the reaction Ni(tmeda)Cl2* + AlH(CH3)2* → Ni(tmeda)Cl* + AlH(CH3)2Cl* on Al-terminated Ni2Al3(10-11), tmeda: tetramethylethylenediamine; rev-vdW-DF2 (remark: this method puts whole depositions too far uphill); reaction energy (each species adsorbed separately): -0.45 eV
Rh in Fm-3m, cleavage through a sheet of interstitial H in the (111) plane, 15.99 H per nm² or 1 per primitive cell of the plane, neutral cell, cut between atomic planes 2.19 Å apart; PBEsol on rescaled r²SCAN geometries (remark: not checked against measurements); change in the rigid work of separation per H atom (from the pure crystal's): -0.57 eV; peak traction (in rigid separation, estimated at r2SCAN's peak opening): 29.0 GPa; relative change in the peak traction (from the pure crystal's, estimated at r2SCAN's peak opening): -23.1 %
a single Zn adatom on Au(100); transition-state theory on PBEsol with r²SCAN+rVV10's prefactor (remark: the same calculation in r2SCAN+rVV10 missed its lab check on barriers; the prefactor is assumed, and may be tenfold off); rate per path of exchange with a surface atom (25 °C): 1.4e+07 s⁻¹; rate per path of exchange with a surface atom (100 °C): 1.9e+08 s⁻¹; rate per path of exchange with a surface atom (250 °C): 3.6e+09 s⁻¹; rate per path of exchange with a surface atom (400 °C): 1.8e+10 s⁻¹
wurtzite GaN in P63mc, Ge on Ga's site next to a vacancy of N, charge +1, spin 1/2, about C3v symmetry, nucleus: N with 1 Ge at 1.92 Å and 3 Ga at 1.97 Å, 1.92 Å from the atom with the most spin, mean of 3 alike; r²SCAN on HSE06 geometries (remark: in a test radical the isotropic part was over 25% off the all-electron value); isotropic ¹⁴N hyperfine coupling a: 25.7 MHz; axial ¹⁴N hyperfine coupling b (A∥ = a + 2b): 3.42 MHz
HZO in Cmmm, Pd-for-Hf substitution; HSE06 (remark: less sure for a partly filled d or f shell; a charge may not be stable; the host's gap may be too narrow); transition level above valence band (0/-1): 2.25 eV; transition level below conduction band (0/-1): 3.11 eV; transition level above valence band (-1/-2): 2.48 eV; transition level below conduction band (-1/-2): 2.88 eV
bare W(100) slab, one impact of a neutral 25 eV He atom, projectile launched perpendicular to the surface, aimed to miss top-layer tungsten by 0.55 Å and tungsten 1.5 Å deep by 1.49 Å, 0 K substrate, depths taken from the highest host atom, negative above it; r²SCAN molecular dynamics (remark: one trajectory, not a mean); kinetic energy of the slab (at 0.4 fs): 0.00 eV; kinetic energy of the slab (at 2.2 fs): 0.00 eV; kinetic energy of the slab (at 4.1 fs): 0.00 eV; kinetic energy of the slab (at 6 fs): 0.00 eV; kinetic energy of the slab (at 8.5 fs): 0.25 eV; kinetic energy of the slab (at 11.1 fs): 1.18 eV
CH on Al-terminated θ-CuAl2(001) with 5.5 preadsorbed N atoms per nm², supercell area of 1.46 nm²; rev-vdW-DF2 (remark: the surface itself rearranges); shortest bond from adsorbate C to surface Al: 1.99 Å; C-H bond length within the adsorbate: 1.11 Å
amorphous oxide of Ga and Zn in the atomic ratio 1:2, O atom (bonded to 4 Zn; 3.20 Å from the defect) at interstitial H (charge +1; as a hydroxyl; nearest metals Ga at 2.5 Å, Zn at 2.5 Å, Zn at 2.8 Å, Ga at 3.0 Å and Zn at 3.3 Å); HSE06 on r²SCAN geometries (remark: such values missed their lab check; a learned potential made the glass; includes a lasting rearrangement of the glass); quadrupole coupling C_Q of ¹⁷O: -2.25 MHz